First-principles data

When Sn(NMe2)4 adsorbed on a free monolayer of MoS2 (coverage 0.72 per nm², intact) is calculated with rev-vdW-DF2//r2SCAN+rVV10 (remark: not checked against measurements), the E_ads (negative for stable adsorption) is -0.72 eV. We ran LAK on γ′-AlCu3 (with the a axis shorter than b) (remark: not checked against measurements) and found that its total Fermi surface area, summed over both spins is 39.1 Å⁻², its v_F (Fermi-surface average) is 10.5 ×10⁵ m/s and its N(E_F) is 0.303 states/(eV atom). When one Mo atom on free-standing monolayer 1H-MoS2 with one Mo vacancy is calculated with HSE06+rVV10 on r2SCAN+rVV10 geometries (remark: the same calculation in r2SCAN+rVV10 missed its lab check), the E_ads at the most favorable site, referenced to the isolated atom, positive for binding is 14.28 eV and the ΔE at the most stable site, relative to an adatom on the defect-free sheet is -13.07 eV. We ran PBE0-D3(BJ)/SMD//B3LYP-D4 on the cleavage of the Si–Si bond in the Si cluster model Si(SiH3)2(OH)-SiH3 by aqueous F⁻ (1 further explicit water, etchant at 1 mol/L, associative path) (remark: this method missed its lab check; with so few waters the separated reactants lie too high, so the etchant seems too reactive) and found that its G(reactant complex) − G(separated reactants) at 25 °C is -15.0 kJ mol⁻¹, its Gibbs free energy of the first transition state (Si-F bond formation) relative to the separated reactants at 25 °C is 10.3 kJ mol⁻¹, its relative Gibbs energy of intermediate 1 (adduct, 25 °C, separated reactants = 0) is 7.6 kJ mol⁻¹, its G_rel of the second TS (Si–Si bond rupture, 25 °C, zero at the isolated reactants) is 27.2 kJ mol⁻¹, its ΔG(separated reactants → Int2) at 25 °C, with the bond cleaved and a new substituent on the central atom is 20.1 kJ mol⁻¹ and its product-complex free energy at 25 °C, referenced to the free reactants is -60.8 kJ mol⁻¹. We ran r2SCAN ΔSCF on r2SCAN+rVV10 geometries on a Si atom (in C3H9Si; bonded to 3 C, and to O of the surface) of reacted SiHMe3 (split into C3H9Si (on O) and H (on Ru)) on Ru(0001), with a quarter layer of O in hcp hollows (2×2) (coverage 0.99 per nm²) (remark: not checked against measurements; other products may be lower) and found that its core-level Si 2p3/2 binding-energy shift (relative to Si bonded to H and 3 C in gaseous SiHMe3, after adding the adsorbate-free surface's work function) is 0.08 eV, its initial-state part of the Si 2p3/2 shift (relative to Si bonded to H and 3 C in gaseous SiHMe3, after adding the adsorbate-free surface's work function) is 1.86 eV and its final-state (screening) part of the Si 2p3/2 shift (relative to Si bonded to H and 3 C in gaseous SiHMe3, after adding the adsorbate-free surface's work function) is -1.78 eV. When Pca2₁ Hf0.5Zr0.5O2 with 6.25% Sr on cation sites, compensated by vacancies on 3.12% of O sites ((001) film at -2% biaxial strain, one quasi-random Hf15Zr15Sr2O62 cell) is calculated with r2SCAN+rVV10, the V per cation is 33.12 Å³, the mean polar off-site displacement of the anion sublattice from fluorite is 0.294 Å and the half the trace of the in-plane stress tensor (tensile positive) is -8.8 GPa. When Ti adatom on a free-standing 1H-MoSe2 monolayer with two neighbouring V_Se2 column vacancies, top and bottom Se missing in each (where it lands) is calculated with r2SCAN+rVV10 (remark: this method missed its lab check), the atom–sheet distance, measured from the sheet's mid-plane is 1.68 Å. When W in an interstitial position in sinoite (Si2ON2) is calculated with DD-RSH-CAM (remark: a lower state may be missing; spin-orbit coupling matters here, and is left out; less sure for a partly filled d or f shell; the host's gap may be too wide; this method missed its lab check), the (3+/2+) defect level above the top of the valence band is 2.40 eV, the (3+/2+) defect level below the bottom of the conduction band is 5.71 eV, the (2+/+) defect level above the top of the valence band is 4.25 eV, the (2+/+) defect level below the bottom of the conduction band is 3.86 eV, the (+/0) defect level above the top of the valence band is 4.54 eV and the (+/0) defect level below the bottom of the conduction band is 3.57 eV. When LaAlO3 perovskite ((110) film at 0% biaxial strain, space group C2/c, pseudocubic axes a ≤ b) is calculated with DFT (LDA) (remark: the same calculation in r2SCAN+rVV10 missed its lab check; its symmetry isn't settled; r2SCAN+rVV10 missed a lab check of how strain shifts anatase's soft mode), the soft-mode frequency ω_s in the a direction is 171 cm⁻¹, the polar soft-mode frequency ω_SM along b is 171 cm⁻¹, the c-axis soft-mode frequency is 171 cm⁻¹, the fraction of the a-axis ionic permittivity due to the soft mode is 0.31, the soft-mode fraction of the ionic dielectric constant along b is 0.31 and the ratio of the soft-mode dielectric strength to the ionic permittivity along c is 0.28. We ran ωB97M-V//PBE0-D3(BJ) on the gas-phase reaction ZnBr2 → ZnBr + Br and found that its enthalpy change for the reaction at 298 K is 365.8 kJ mol⁻¹. We ran ωB97M-V with measured sublimation enthalpies and rev-vdW-DF2's formation energy of the solid on the reaction Rh(acac)(CO)2(g) + Al(C2H5)3(g) → RhAl(s) + CH3CCC(CH3)O(g) + CH3CHO(g) + 2 C2H4(g) + 2 CO(g) + 2 H2(g) (acac: acetylacetonate) (remark: this method missed its lab check) and found that its ΔH_r at 298 K is 2.51 eV. When an ordered monolayer of the amine C18H39N (R-NH2 → RNH2*, R = octadecyl) on bare W(110) substrate (4.72 molecules per nm², 1 per cell) is calculated with rev-vdW-DF2 (remark: this kind of calculation missed its lab check; such changes were mostly too negative), the work function shift ΔΦ on coating is -2.93 eV. We ran r2SCAN with semicore states on a Zn atom (bonded to 4 O at 1.92 to 2.01 Å) in InGaZnO4 with an amorphous structure (defect-free, quenched sample 3) (remark: such values missed their lab check; a learned potential made the glass) and found that its ⁶⁷Zn quadrupole coupling C_Q (eQV_zz/h) is 29.7 MHz. When a single Ir adatom on Ir(111) with In in a quarter of its top layer is calculated with r2SCAN+rVV10 (remark: not checked against measurements; the added element's arrangement is assumed), the hopping diffusion barrier E_hop along the lowest-barrier direction is 0.995 eV and the exchange-mechanism migration barrier of the adatom at the surface is 1.184 eV. We ran r2SCAN on HSE06 geometries on interstitial Si in alpha-quartz SiO2 [P3221] (charge +1, spin 1/2, about C1 symmetry, nucleus: O with 2 Si at 1.59 to 1.60 Å, 3.29 Å from the atom with the most spin) (remark: the state is in doubt; in a test radical the isotropic part was over 25% off the all-electron value) and found that its isotropic ¹⁷O HFCC is -23.2 MHz and its electron–nuclear dipolar coupling constant T for ¹⁷O (A∥ = A_iso + 2T) is -4.66 MHz. When Be on W's site in 2H-WS2 [P63/mmc] (with the pure elements as reservoirs) is calculated with DFT-HSE06 (remark: a lower state may be missing; a hybrid suits this metal reservoir poorly; not checked against measurements), the formation energy with the Fermi level at midgap is 4.39 eV, the q minimizing the formation energy E_f(q) at E_F = E_g/2 above the VBM is -1 e, the ΔE_f(q = -1) with the Fermi energy at the VBM is 5.18 eV and the ΔE_f(q = -2) with the Fermi energy at the VBM is 6.22 eV. When an inhibitor layer of iodoethane (bound by EtI → C2H5* + I*) on amorphous HfO2 with 6.7 OH per nm² (1.19 nm² cell) is calculated with HSE06-D3(BJ)//r2SCAN+rVV10 (remark: r2SCAN+rVV10 missed its lab check on layers' densities and losses; one patch of a glass that a learned potential made), the saturation packing density, limited by available sites or by a loss of over 0.5 eV in energy gain relative to the first molecule is 1.7 molecules per nm². When gaseous SnEtCl (name: chloro(ethyl)tin) is calculated with ωB97M-V//ωB97X-D3(BJ), the energy change of the cation on relaxation from the neutral geometry is -0.34 eV and the energy change on structural relaxation of the anion after vertical electron attachment is -0.15 eV. When the gas-phase reaction SiH2(NEt2)2 → SiH(NEt2)2 + H is calculated with ωB97M(2)//PBE0-D3(BJ), the reaction enthalpy for bond cleavage at 298 K is 389.8 kJ mol⁻¹. We ran PBEsol ΔSCF on r2SCAN geometries on a complex of a C-on-As substitution and a C-on-As substitution in CuAu-I ordered GaInAs2 (In and Ga in alternate (001) planes (the real alloy is mostly random), charge +2, atom: C with 1 C at 1.26 Å and 1 Ga at 2.03 Å, part of the defect) (remark: such values missed their lab check; one k-point can split like atoms by about 0.3 eV; less sure, as charge may have moved towards the hole) and found that its ΔE_B(C 1s) relative to C_As (q = -1) is 1.35 eV. We ran ωB97M-V//ωB97X-D3(BJ) on the MoO2 + Br⁺ dissociation channel of isolated MoO2Br⁺ (remark: not checked against measurements) and found that its 0 K dissociation energy is 6.22 eV. We ran PBE0-D3(BJ) on r2SCAN+rVV10 geometries on one He atom in amorphous sp²-bonded BN (remark: not checked against measurements; the glass is a bond-switching model) and found that its activation energy for permeation, from the gas phase to the top of the easiest path through the glass (median of 5 cells) is 1.01 eV and its median diffusion activation energy E_D (5 cells, maximum along the most favourable pathway through the glass, measured from the most stable site) is 1.07 eV. When the bcc W(110) / 3 atomic planes of Ta-terminated rock-salt TaN(111) / fcc Cu(111) junction (listed from the bottom up, matched at 10:9:12 surface cells, strained by up to 4.1%, each crystal's close-packed rows turned from the last one's by 0° then 29°) is calculated with PBEsol + Landauer transport (remark: the same calculation in r2SCAN missed its lab check on sharp joins of pure metals; an idealized interface), the Sharvin-corrected specific resistance is 2.57 fΩ m², the electron reflection coefficient R (mean), bottom W side incidence is 69.4 %, the average probability that an electron coming from the upper Cu is reflected is 74.7 % and the specific Landauer conductance (per unit area) is 0.2806 ×10¹⁵ S/m². We ran DFT-HSE06 on a P-on-Al substitution in wurtzite AlN (charge +2) and found that its minimum principal value of the onsite force-constant tensor Φ_ii of the phosphorus atom is 40.2 eV/Å², its P self-force constant in the principal direction of intermediate stiffness is 41.7 eV/Å² and its on-site spring constant k_max of phosphorus in the direction of greatest stiffness is 41.7 eV/Å². We ran ωB97M-V//ωB97X-D3(BJ) on the Cl-loss channel forming HfCl3(NH3)⁻ in DEA to gaseous HfCl4(NH3) (remark: not checked against measurements) and found that its 0 K thermochemical limit for the reaction is 4.23 eV. When NiZrSb [Pnma] (r2SCAN structure, axes b < a < c) is calculated with DFT-PBEsol, the v_F (Fermi-surface average) is 3.15 ×10⁵ m/s. We ran DFT-r2SCAN on a complex of Si on the N site and a N vacancy defect in beta-Si3N4 (on the N site with 3 Si neighbours at a mean 1.73 Å and the N site with 3 Si neighbours at a mean 1.74 Å, net spin 1 μB at charge +1 and 0 μB at charge 0, in a metastable form at charge +1) (remark: such barriers missed their lab check, and real ones can be far lower) and found that its height of the crossing point above the initial-state minimum in the configuration coordinate diagram, hole capture at q = 0 is 0.02 eV and its Marcus-theory energy barrier to hole capture, initial charge 0 is 0.00 eV. When wurtzite Al0.75Sc0.25N with Zr on 6.25% of the cation sites and compensating vacancies on 2.08% of the cation sites ((0001) film at +2% biaxial strain, one quasi-random Al32Sc12Zr3N48 cell, single domain) is calculated with r2SCAN+rVV10 (remark: not checked against measurements; functionals disagree widely), the piezoelectric constant e33 is 3.28 C/m2. When fcc Cu Σ9 (221)[1-10] symmetrical tilt grain boundary with Sc impurity (one solute atom per 0.77 nm²) is calculated with DFT-r2SCAN (remark: only its sign was checked against measurements), the change in ideal work of separation per segregant atom, Rice-Wang thermodynamic model, segregant remaining at its as-fractured site (negative if embrittling) is 0.15 eV and the ΔW_sep (solute at its as-cleaved surface site) is 0.03 J/m^2. When C54 TiSi2(001) with one adsorbed Ru atom per cell (157 Å² surface cell, with a the shortest axis and c the longest) is calculated with DFT-r2SCAN (remark: not checked against measurements; the bare face reconstructs in this cell; includes a change of the whole surface's reconstruction), the k∥-conserving fraction of electron reflection is 0.31 and the interband reflection probability of electrons is 0.52. We ran PBEsol ΔSCF on r2SCAN+rVV10 geometries on a C atom (in C5H13AlO; bonded to 3 H and Al; one of 2 alike) of reacted AlMe2(OiPr) (turned into C5H13AlFO (with F from the slab, on Si)) on silicon (100) surface in the 2×1 reconstruction with one fluorine atom bonded to each dimer atom (coverage 0.85 per nm²) (remark: not checked against measurements; other products may be lower) and found that its chemical shift of the carbon 1s binding energy relative to carbon bound to 3 H and Al in dimethylaluminium isopropoxide vapour is -0.81 eV. When a pseudomorphic Cu overlayer on Ru(0001) (2 monolayers) is calculated with r2SCAN+rVV10, the Φ is 4.50 eV, the min. distance, first deposited layer to substrate ruthenium atoms is 2.63 Å, the Bader charge per atom in the first layer is 0.06 e, the absolute value of the Hirshfeld-projected spin moment per atom, top layer is 0.00 μB and the top-layer ε_d relative to E_F is -2.41 eV.